Calculated properties

With r2SCAN meta-GGA, we obtain for the point defect Ta_La in hexagonal lanthanum sesquioxide a Ta–O nearest-neighbour bond length for charge +2 of 2.02 Å, an off-center distance of the Ta dopant, charge state +2 of 0.22 Å, a Ta–O nearest-neighbour bond length for charge +1 of 1.96 Å, an off-center distance of the Ta dopant, charge state +1 of 0.45 Å, a Ta–O nearest-neighbour bond length for charge 0 of 1.94 Å and an off-center distance of the Ta dopant, charge state 0 of 0.84 Å.
With r2SCAN meta-GGA, we obtain for the point defect Fᵢ in titanium(III) nitride (TiN) [Fm3̄m, No. 225] (most stable site, F next to 4 Ti and 4 N, F taken from F2 gas) (remark: not checked against measurements) an E_sol (no ZPE) of 2.33 eV and a ZPE-corrected solution energy of 2.40 eV.